Crystal; Symmetry; Case; Functional; Mean electronic relative permittivity; Long-wavelength refractive index (mean over directions)
Mg2BN2Br; C2/c; at p = 4 GPa; LDA; 3.844; 1.960